Simulation summary

* trigonal Co2CuNi (P3m1): SevenNet-0 (machine-learned potential) bulk modulus 150 GPa
* triclinic AsAuS4 (P-1): PET-OMat-S+D3(BJ) (machine-learned potential) bulk modulus 18 GPa
* rhombohedral Al3N8Sc4Y (R3m): SevenNet-l3i5+D3(BJ) (machine-learned potential) bulk modulus 211 GPa
* Sc6Al2O (Fm-3m): SevenNet-0 (machine-learned potential) bulk modulus 100 GPa
* orthorhombic FeGa4In4Ru3 (Imm2): PET-OMat-S (machine-learned potential) bulk modulus 83 GPa
* orthorhombic Cs2Te3 (Immm): PET-MAD-S 1.6 (machine-learned potential) bulk modulus 16 GPa
* hexagonal CGaNbTi (P-6m2): HSE06 bulk modulus 180 GPa
* orthorhombic NiRh2 (Pmmn): MACE-MPA-0 (machine-learned potential) bulk modulus 249 GPa
* RuCo3Cu (R3m): PBEsol bulk modulus 229 GPa
* Rb4Li4SeSTe2 (I4mm): r²SCAN bulk modulus 22 GPa
* tetragonal As2SeSiY4 (I-4m2): PBEsol bulk modulus 81 GPa
* monoclinic Co2Fe8Si (C2/m): PET-OMat-S (machine-learned potential) bulk modulus 161 GPa
* trigonal AgIn2Sc3 (P-3m1): PET-OMat-S (machine-learned potential) bulk modulus 70 GPa
* monoclinic S3Sc5SeSi (Cm): r²SCAN bulk modulus 94 GPa
* ScTiIr (Pnma): PBEsol bulk modulus 140 GPa
* monoclinic S6Y5 (C2/m): PBEsol bulk modulus 80 GPa
* tetragonal FeGe3V4 (I4/mcm): PBEsol bulk modulus 192 GPa
* monoclinic GeSe4Sn2 (C2/m): LDA bulk modulus 51 GPa
* stannite CuInS4Zn2 (I-42m): r²SCAN bulk modulus 77 GPa
* La8As5P (I-4): MACE-MPA-0 (machine-learned potential) bulk modulus 55 GPa
* Mg6Pd2Zn (P-3m1): PBEsol bulk modulus 65 GPa
* orthorhombic Cs2CuNbS4 (Fddd): PET-OMat-S (machine-learned potential) bulk modulus 16 GPa
* monoclinic BiCl4Sb3Se4 (Cm): rVV10 bulk modulus 23 GPa
* tetragonal Co2ScSn (P4/mmm): MACE-MPA-0 (machine-learned potential) bulk modulus 118 GPa
* ScZrIn (P63/mmc): PBEsol bulk modulus 89 GPa
* hexagonal BCLi (P-6m2): HSE06 bulk modulus 161 GPa
* monoclinic Cd6S5Te (C2): Stillinger-Weber (force field) bulk modulus 58 GPa
* orthorhombic Ag4Cu3Pd3 (Cmmm): EAM (force field) bulk modulus 137 GPa
* PbCdSnS3 (P3m1): PET-OMat-S (machine-learned potential) bulk modulus 57 GPa
* tetragonal AuInTe2 (I-42m): MACE-MPA-0+D3(BJ) (machine-learned potential) bulk modulus 29 GPa
* Ta2Mo (P4/mmm): HSE06 bulk modulus 226 GPa
* orthorhombic GaMg2N4P (Pmn21): PET-OMAD-S+D3(BJ) (machine-learned potential) bulk modulus 167 GPa